Computed values

gas-phase dissociative ionization e⁻ + Ti(OMe)2 → Ti(OMe)⁺ + OCH3 + 2 e⁻; ωB97M-V//ωB97X-D3(BJ) (remark: not checked against measurements; unsure, as CCSD(T) disagrees); thermochemical threshold at 0 K 10.92 eV
Al₃Sc in Pm-3m, freestanding 0.72-nm-thick (110)-oriented thin film, 5 atomic layers, Al-terminated on both sides, ordered F adlayer of 4.2 atoms/nm² on the top surface; RPBE on rescaled r2SCAN geometries; density of states at the Fermi energy per conductor atom 0.492 states/(eV atom)
a free-standing (111) film of 5 cation layers cut from polar orthorhombic (Pca21) Hf0.5Zr0.5O2, polar axis c, Hf and Zr in alternate planes, 1×2 cell, with 1 × (F⁻ added on the positive face and O replaced by F on the negative face) per 91 Å² cell; r2SCAN+rVV10 (remark: not checked against measurements); mean cation–O bond length for 4-coordinate O on the positively polarized surface 2.18 Å; mean Bader charge of 4-coordinate oxygen at the positively polarised face -1.35 e
Si in Fd-3m, ordered alloy with Be on 1 of 16 Si sites, neutral Si15Be cell of symmetry F-43m, in tension along [111], other stresses relaxed; r2SCAN; spacing of the Si-Si neighbours stretched most by the load at 12.5% strain in tension 2.556 Å; spacing of the Si-Si neighbours stretched most by the load at 15% strain in tension 2.620 Å; spacing of the Si-Si neighbours stretched most by the load at 17.5% strain in tension 2.693 Å; spacing of the Si-Si neighbours stretched most by the load at 20% strain in tension 2.781 Å; spacing of the Si-Si neighbours stretched most by the load at 22.5% strain in tension 2.870 Å; spacing of the Si-Si neighbours stretched most by the load at 25% strain in tension 2.989 Å
H₂O + Sc(OH)₂(NHSc(OH)₂(H₂O))(H₂O) → Sc(OH)₂(NH₂)(H₂O) + Sc(OH)₃(H₂O) in aqueous solution, undissociated solutes at 1 mol L⁻¹ in pure water, no explicit solvent molecules; r2SCAN-D4/SMD//B3LYP-D4 (remark: checked against only a few measurements); Gibbs free energy change for the reaction at 25 °C -45.8 kJ/mol
gaseous MoO2(OH), name: hydroxodioxomolybdenum; ωB97X-D3(BJ); length of the shortest bond between central Mo and ligand O 1.677 Å; longest center-to-ligand Mo–O distance 1.876 Å; minimum bond angle θ(O–Mo–O) 113 degrees; largest angle subtended at Mo by two O atoms 120 degrees
one He atom on free-standing monolayer 1H-MoS2 with two neighbouring S vacancies in the upper face; transition-state theory on rev-vdW-DF2 on r2SCAN+rVV10 geometries (remark: not checked against measurements; rough, by a factor of ten or more; no tunnelling); log10 of the number of permeation-barrier crossings per pore per second from feed gas at 1 bar and 25 °C -79.8; log10 of the number of permeation-barrier crossings per pore per second from feed gas at 1 bar and 400 °C -31.7
isolated Sr⁰–Sr⁰ atom pair, most stable electronic state found within the spin-unrestricted approach; scalar-relativistic Hartree-Fock (remark: unlike r2SCAN's); number of spin-up minus spin-down electrons with the atoms 1.2 Å apart 6; number of spin-up minus spin-down electrons with the atoms 1.3 Å apart 2; number of spin-up minus spin-down electrons with the atoms 1.4 Å apart 2; number of spin-up minus spin-down electrons with the atoms 2.6 Å apart 0.00; number of spin-up minus spin-down electrons with the atoms 2.8 Å apart 0.00
amorphous InGaZnO4, O atom (bonded to 1 In, 1 Ga and 1 Zn; 3.90 Å from the defect) at an O vacancy holding one H (charge +1; as H on metal; the missing O was bonded to 3 In; nearest metals In at 2.0 Å, In at 2.1 Å, In at 2.3 Å, Zn at 3.1 Å and In at 3.1 Å); r2SCAN (remark: not checked against measurements; a learned potential made the glass; without the cell's charged background, about 0.2 eV higher per unit of positive charge; with the core hole its sign may differ); initial-state oxygen 1s core-electron binding energy minus its mean value in the film without defects -0.25 eV; ΔEB(O 1s, initial state) with respect to the same site in the defect-free cell -0.06 eV
isolated Ga⁰–Ge⁰ atom pair, b = 0 trajectory on the lowest electronic state found, as a function of relative translational energy; scalar-relativistic PBE0 (remark: not checked against measurements); apsis of the collision at 1000 eV 0.575 Å; apsis of the collision at 3000 eV 0.4002 Å
gaseous SnMe3(OCH2CF3); PBE0-D3(BJ); permanent electric dipole moment 3.14 D; HOMO level -7.56 eV; calculated HOMO-LUMO separation 7.04 eV; zero-point correction 407.5 kJ/mol; S°_298 513 J/(mol K); harmonic wavenumber of the strongest infrared band 1195 1/cm
amorphous In-Ga-Zn oxide (In:Ga:Zn = 1:3:2), Zn atom (bonded to 4 O; 3.88 Å from the defect) at an O vacancy holding one H (charge -1; as H on metal; the missing O was bonded to 1 In, 1 Ga and 2 Zn; nearest metals Zn at 1.4 Å, Ga at 1.6 Å, Zn at 2.3 Å, In at 2.4 Å and Ga at 3.4 Å); LAK on r2SCAN geometries (remark: such values missed their lab check; a learned potential made the glass; it may ionize in a larger cell; metals trap two of the electrons, and in HSE06 such forms are almost never as stable as charge +1); ⁶⁷Zn quadrupole coupling C_Q (eQV_zz/h) 33.0 MHz
reaction Rh(acac)(CO)2* → Rh(CH3C(O)CHC(CH2)O)(CO)2* + H* on Rh(111) precovered with 6.4 CH3 per nm², 1.57 nm² cell, acac: acetylacetonate; rev-vdW-DF2 (remark: the barrier may be too high, as the path starts above the reactants' lowest state); r(C···H) of the scissile bond in the transition structure 1.54 Å; magnitude of the imaginary vibrational wavenumber at the saddle point, slab kept rigid 954 1/cm; net Bader charge of the adsorbate at the transition state -0.67 e; ZPE difference between transition state and initial state -0.18 eV
gas-phase reaction SiCl3(OiPr) → SiCl3(OH) + propene; r2SCAN-D4//PBE0-D3(BJ) (remark: not checked against measurements); enthalpy of reaction at 298 K 71.5 kJ/mol
gas-phase dissociative ionization e⁻ + Pd(allyl)F → PdF + allyl⁺ + 2 e⁻; ωB97M-V//ωB97X-D3(BJ) (remark: not checked against measurements; unsure, as CCSD(T) disagrees); thermochemical threshold at 0 K 10.54 eV
gaseous ZnMe(NiPr2)⁺, doublet, cation of: (diisopropylamido)(methyl)zinc; ωB97X-D3(BJ); vibrational zero-point energy 6.282 eV
silanol-terminated SiO₂ (α-cristobalite, (101) face) with 4.9 single ≡Si–OH sites per nm², Mo atom (in Cl3H2MoN; bonded to N and 3 Cl, and to O of the surface) of the adsorbed product of the step O-MoCl4* + NH3 → O-MoCl3(NH2)* + HCl (earlier: MoCl5 binds at O-H and loses Cl as HCl), at a coverage of 0.61/nm²; r2SCAN ΔSCF on r2SCAN+rVV10 geometries (remark: not checked against measurements; the product may have lower forms; about the mean of a spin-split line; functionals disagree widely; less sure for a transition metal in a compound); core-level Mo 3d5/2 binding-energy shift (relative to Mo bonded to 6 C in gaseous hexacarbonylmolybdenum) 3.28 eV; initial-state part of the Mo 3d5/2 shift (relative to Mo bonded to 6 C in gaseous hexacarbonylmolybdenum) 3.69 eV; final-state (screening) part of the Mo 3d5/2 shift (relative to Mo bonded to 6 C in gaseous hexacarbonylmolybdenum) -0.41 eV
ZrO₂ (polar orthorhombic Pca2₁) doped with Ba on 3.12% of the cation sublattice and charge-balanced by vacancies on 1.56% of O sites, (001)-oriented film at -3% epitaxial strain, biaxial, one Zr₃₁BaO₆₃ special quasirandom structure, uniform switching through the t-phase; HSE06 on r2SCAN+rVV10 geometries (remark: not checked against measurements; the reversed state isn't stable); ΔE‡ to reach the t phase 39.4 meV per formula unit
reaction NiCl* → Ni* + Cl* on Ni-terminated δ-Ni2Si(100) (axes b < a < c); harmonic transition-state theory on optB88-vdW//rev-vdW-DF2 (remark: the same calculation in rev-vdW-DF2 missed its lab check on barriers); log₁₀ of the forward rate constant kf (s⁻¹) at 200 °C 10.4; log₁₀ of the forward rate constant kf (s⁻¹) at 300 °C 10.8; log₁₀ of the forward rate constant kf (s⁻¹) at 400 °C 11.1; log10 of the reverse rate coefficient in s⁻¹ per surface site at 300 °C, for unit coverages of the reacting species 11.4
Pca2₁ Hf₀.₅Zr₀.₅O₂ with 18.8% Ce on the cation sites, zero stress, single Hf₁₃Zr₁₃Ce₆O₆₄ SQS, single domain, axis 1 ∥ long axis, axis 3 ∥ P (fluorite reference); r2SCAN+rVV10; piezoelectric tensor component e33 at fixed internal coordinates 0.61 C m⁻²; internal-strain contribution to the piezoelectric constant e33 -2.15 C m⁻²; clamped-ion C33 419 GPa
isolated P⁰–Br⁰ atom pair, ΔE = E_pair − ΣE_atom, lowest electronic state identified; scalar-relativistic MP2 (remark: not checked against measurements); interatomic potential at 0.45 Å 1431.7 eV; interatomic potential at 0.5 Å 1074.3 eV; interatomic potential at 0.6 Å 600.8 eV; interatomic potential at 0.7 Å 355.3 eV; interatomic potential at 0.8 Å 224.9 eV; interatomic potential at 0.9 Å 148.9 eV
amorphous Al2O3 with 7.2 OH per nm², Zn atom (in C2H5Zn; bonded to C, and to 3 O of the surface) of reacted ZnEt2 (split into C2H5Zn (on O) and C2H5 (on Al)), coverage 0.45 per nm²; r2SCAN ΔSCF on r2SCAN+rVV10 geometries (remark: its lab check passed, but had no case like this; one small patch, and a learned potential made the glass; the surface is metastable, as it has a lower form; its calibration, in a metal, may not carry over; other products may be lower); Zn 2p3/2 XPS binding energy referred to the vacuum level of the surface before adsorption and calibrated to a single measured peak 1026.80 eV
one Pd adatom on free-standing graphene with an isolated C vacancy at a biaxial tensile strain of 4%; r2SCAN+rVV10 (remark: this method missed its lab check; the saddle is unconfirmed); transition-state energy relative to the isolated atom, for passage through the sheet -4.69 eV; energy change on moving one Pd atom from the bulk to the transition state for crossing the sheet -0.26 eV; energy relative to an adatom on the pristine sheet at the transition state for passing through -2.90 eV
the gas-phase dissociation Mo(O)EtCl → MoEtCl + O; CCSD(T)//ωB97X-D3(BJ) (remark: not checked against measurements; some of this molecule's thresholds have a large triples correction; a ground state's spin is unsure); bond dissociation energy at 0 K 6.50 eV